First-principles data

With r2SCAN, we obtain for Tl2RhF8 (C2/m) a plasma frequency ωp of 1.87 eV, a √⟨v_F²⟩ of 2.91 ×10⁵ m/s, an electrical resistivity times electron MFP of 43.9 ×10⁻¹⁶ Ω m², a minimum unscreened plasma frequency of 1.55 eV, an ωp,max of 2.36 eV and a resistivity scaling figure of merit ρλ for the best axis of 30.3 ×10⁻¹⁶ Ω m². Calculations on IrWO6 (P21/c) with r2SCAN yield a plasma frequency ωp of 2.37 eV, a √⟨v_F²⟩ of 4.33 ×10⁵ m/s, an electrical resistivity times electron MFP of 40.4 ×10⁻¹⁶ Ω m², a minimum unscreened plasma frequency of 0.14 eV, an ωp,max of 2.95 eV and a resistivity scaling figure of merit ρλ for the best axis of 26.3 ×10⁻¹⁶ Ω m². Calculations on Mo2Rh3Pt3 (Pm) with r2SCAN yield a plasma frequency ωp of 3.38 eV, a √⟨v_F²⟩ of 2.21 ×10⁵ m/s, an electrical resistivity times electron MFP of 11.2 ×10⁻¹⁶ Ω m², a minimum unscreened plasma frequency of 3.04 eV, an ωp,max of 3.60 eV and a resistivity scaling figure of merit ρλ for the best axis of 10.4 ×10⁻¹⁶ Ω m². Calculations on CrPd4PtP (P4/mmm) with r2SCAN yield a plasma frequency ωp of 4.10 eV, a √⟨v_F²⟩ of 4.96 ×10⁵ m/s, an electrical resistivity times electron MFP of 16.1 ×10⁻¹⁶ Ω m², a minimum unscreened plasma frequency of 3.87 eV, an ωp,max of 4.21 eV and a resistivity scaling figure of merit ρλ for the best axis of 15.0 ×10⁻¹⁶ Ω m². Calculations on InSn3Bi (Pnma) with r²SCAN+rVV10 yield a plasma frequency ωp of 4.64 eV, a √⟨v_F²⟩ of 6.83 ×10⁵ m/s, an electrical resistivity times electron MFP of 17.5 ×10⁻¹⁶ Ω m², a minimum unscreened plasma frequency of 4.49 eV, an ωp,max of 4.89 eV and a resistivity scaling figure of merit ρλ for the best axis of 16.0 ×10⁻¹⁶ Ω m². Calculations on CsCl-type LiAu with r2SCAN yield a plasma frequency ωp of 7.76 eV, a √⟨v_F²⟩ of 12.3 ×10⁵ m/s and an electrical resistivity times electron MFP of 10.6 ×10⁻¹⁶ Ω m². With r2SCAN, we obtain for V5Ru2 (C2/m) a plasma frequency ωp of 5.02 eV, a √⟨v_F²⟩ of 4.60 ×10⁵ m/s, an electrical resistivity times electron MFP of 9.83 ×10⁻¹⁶ Ω m², a minimum unscreened plasma frequency of 4.85 eV, an ωp,max of 5.16 eV and a resistivity scaling figure of merit ρλ for the best axis of 9.43 ×10⁻¹⁶ Ω m². With r2SCAN, we obtain for ordered Sr0.5Ca0.5Au3 (Pm-3) a plasma frequency ωp of 5.50 eV, a √⟨v_F²⟩ of 9.43 ×10⁵ m/s and an electrical resistivity times electron MFP of 15.9 ×10⁻¹⁶ Ω m². With r²SCAN+rVV10, we obtain for rocksalt ThSe a plasma frequency ωp of 5.44 eV, a √⟨v_F²⟩ of 6.59 ×10⁵ m/s and an electrical resistivity times electron MFP of 11.4 ×10⁻¹⁶ Ω m². Calculations on PtAuZn2 (I4/mmm) with r2SCAN yield a plasma frequency ωp of 7.78 eV, a √⟨v_F²⟩ of 10.3 ×10⁵ m/s, an electrical resistivity times electron MFP of 9.85 ×10⁻¹⁶ Ω m², a minimum unscreened plasma frequency of 6.99 eV, an ωp,max of 9.14 eV and a resistivity scaling figure of merit ρλ for the best axis of 7.63 ×10⁻¹⁶ Ω m². With r2SCAN, we obtain for Y2Fe7 (R-3m) a plasma frequency ωp of 3.10 eV, a √⟨v_F²⟩ of 3.03 ×10⁵ m/s, an electrical resistivity times electron MFP of 20.6 ×10⁻¹⁶ Ω m², a minimum unscreened plasma frequency of 2.61 eV, an ωp,max of 3.31 eV and a resistivity scaling figure of merit ρλ for the best axis of 18.8 ×10⁻¹⁶ Ω m². Calculations on V5Mo4Ni (P4/mmm) with r2SCAN yield a plasma frequency ωp of 4.93 eV, a √⟨v_F²⟩ of 4.14 ×10⁵ m/s, an electrical resistivity times electron MFP of 9.65 ×10⁻¹⁶ Ω m², a minimum unscreened plasma frequency of 3.99 eV, an ωp,max of 5.34 eV and a resistivity scaling figure of merit ρλ for the best axis of 8.13 ×10⁻¹⁶ Ω m².